Calculations on a Zn atom (bonded to 4 O at 1.90 to 2.07 Å) in a-InGaZnO (In:Ga:Zn = 1:1:2) (defect-free, melt-quenched sample 6) with r2SCAN with semicore states (remark: such values missed their lab check; a learned potential made the glass) yield a ⁶⁷Zn NMR quadrupolar coupling parameter C_Q of 19.4 MHz.

With rev-vdW-DF2, we obtain for the elementary step CH₃CH(CH₃)CH₃* + * → CH₃C(CH₃)CH₃* + H* on tetragonal WSi₂(112) with Si termination a C-H bond length in the transition state (breaking bond) of 1.52 Å, a magnitude of the TS imaginary frequency with the slab atoms held fixed of 1187 cm⁻¹, a q_Bader(ads) at the TS of -0.38 e and a ΔZPE‡ (forward) of -0.16 eV.

Calculations on the initially bare InP(110) surface at HBr coverage of 0.7 nm⁻² (1.47 nm² surface cell) with r2SCAN+rVV10 (remark: from a provisional projection) yield an average ICOHP of the Br-In bonds for added Br coordinated to 1 In of -5.11 eV and an average covalent bond order ICOBI between Br and In for newly added Br bonded to 1 In of 0.84.

Calculations on W on Ga's site in zinc-blende GaP in F-43m (in its lowest form at each charge) with DD-r2SCAN (remark: not checked against measurements) yield an Ω_rel at q = 0 of 2.6 Å³, a lower bound over defect orientations of the formation energy change per unit tensile biaxial strain in the (001) plane, defect charge 0 of -26 meV/%, a biaxial strain coefficient of the defect formation energy ((001) plane, tensile positive), highest value over all orientations, charge state 0 of 2 meV/%, a strain derivative of the defect formation energy for uniaxial stress along [110] (tensile strain positive), charge state 0, minimum over defect orientations of -13 meV/% and a dE_f/dε for uniaxial stress ∥ [110] (ε > 0 in tension, q = 0, max. over orientations) of 1 meV/%.

Calculations on the insertion reaction Si₂H₆ + SiH₂ → Si₃H₈ in the gas phase with r2SCAN-D4 on a saddle from the learned potential OrbMol-v2 (remark: not checked against measurements; DFT didn't confirm this saddle) yield an electronic energy change from the separated reactants to the transition structure on the singlet potential energy surface of -95.0 kJ/mol.

Calculations on magnesium replacing scandium in scandium trialuminide (Al₃Sc) in Pm3̄m, #221 with RPBE + defect scattering theory (remark: not checked against measurements) yield a Δρ0/c in the dilute limit of 7.57 μΩ cm per at.%.

Calculations on CaPtCd in Pnma (r2SCAN structure, axes b < a < c) with LAK + Boltzmann transport with a constant relaxation time (remark: the same calculation in r2SCAN missed its lab check on Hall coefficients for a constant mean free path) yield a 295 K ordinary Hall coeff. (low field, B along a, − for electrons, + for holes) of 0.788 ×10⁻¹⁰ m³/C, an ordinary RH (B ∥ b, B → 0, 295 K) of -1.55 ×10⁻¹⁰ m³/C, a weak-field ordinary Hall constant at 295 K for a c-axis field (positive if hole-like) of -0.224 ×10⁻¹⁰ m³/C and an orientation-averaged normal Hall coefficient at 295 K (low field, negative for n-type conduction) of -0.330 ×10⁻¹⁰ m³/C.

With B2GP-PLYP-D3(BJ)//ωB97X-D3(BJ), we obtain for the gas-phase dissociative ionization e⁻ + SnMe3(acac) → SnMe2(acac)⁺ + CH3 + 2 e⁻ (acac: acetylacetonato) (remark: not checked against measurements) a thermochemical threshold Eth(0 K) of 7.63 eV.

With RPBE//rev-vdW-DF2, we obtain for the reaction Al(CH3CH(CH2)CH3)3Cl* → Al(CH3CH(CH2)CH3)2Cl* + CH3CH(CH2)CH3* on Al-terminated γ-TiAl(110) (remark: this method puts whole depositions too far uphill) an energy change of the surface reaction, each species adsorbed on its own of -0.28 eV.

With DD-RSH-CAM, we obtain for a hydrogen interstitial defect in monoclinic hafnium dioxide (remark: a lower state may be missing; this method missed its lab check) a (+/-) transition level above the valence band of 4.81 eV and a (+/-) transition level below the conduction band of 1.97 eV.

Calculations on HfO₂:Mg (Pca2₁, 3.12% cation-site substitution, 1.56% of O sites vacant for charge balance) ((001) film with εxx = εyy = +2% in the film plane, one quasirandom Hf₃₁MgO₆₃ supercell, monodomain, index 1 for the long axis, index 3 for the polarization direction relative to fluorite) with r2SCAN meta-GGA (remark: not checked against measurements) yield a stiffness coefficient C11 of 215 GPa, a stiffness coefficient C22 of 366 GPa, a stiffness coefficient C33 of 364 GPa, a stiffness coefficient C23 of 105 GPa, a stiffness coefficient C13 of 55 GPa and a stiffness coefficient C12 of 59 GPa.

Calculations on wurtzite-structure AlN containing 16.7 at.% calcium and 16.7 at.% silicon relative to total cations ((0001)-oriented film at -1% biaxial strain, single Al₃₂Ca₈Si₈N₄₈ special quasirandom structure) with r2SCAN meta-GGA (remark: not checked against measurements) yield an ε⊥(0) relative to c at fixed strain of 8.92 and a static dielectric constant parallel to c at constant strain, ε∥^S of 11.58.

Calculations on the vapor-phase elimination of atomic F from SiF₃(OSiH₃) to give SiF₂(OSiH₃) with B2GP-PLYP-D3(BJ)//ωB97X-D3(BJ) (remark: not checked against measurements) yield a bond dissociation energy at 0 K of 6.98 eV.

Calculations on an O atom (bonded to 3 Al at 1.76 to 1.87 Å; 1.9 Å from the defect's centre; 3.9 Å into the amorphous Al2O3 from the interface at the Ga face (0001) of GaN) at an O vacancy (charge 0; 2.7 Å into the amorphous Al2O3 from the interface at the Ga face (0001) of GaN) in a stack of Al₂O₃-covered GaN(0001) with HSE06 hybrid DFT (remark: one small model of the interface; the glass has partly ordered) yield a ground-state intrinsic atomic orbital charge q_IAO of O of -0.90 e.

Calculations on ZrO₂:Mg (Pca2₁, 3.12% cation-site substitution, 1.56% of O sites vacant for charge balance) ((001)-oriented film at +2% epitaxial strain, biaxial, one Zr₃₁MgO₆₃ special quasirandom structure, uniform switching through the Pbcm phase, oxygen ions passing through the cation planes) with r2SCAN+rVV10 (remark: this method missed its lab check; real films switch at far lower fields) yield an intrinsic coercive field for forward switching, from the steepest slope of the energy path of 13.5 MV/cm and an intrinsic coercive field from max. dE/dP along the path, backward switching of 13.5 MV/cm.

Calculations on the acid dissociation [VOCl₂(H₂O)₃]⁺ ⇌ [VOCl₂(OH)(H₂O)₂] + H⁺ in water with PBE0-D3(BJ)/SMD//B3LYP-D4 with no outer waters and a literature proton hydration energy (remark: the same calculation in ωB97M-V/SMD missed its lab check; the method's mean absolute error on like measurements is 4.1 log units) yield a dissociation constant (pKa, 25 °C) of -11.1.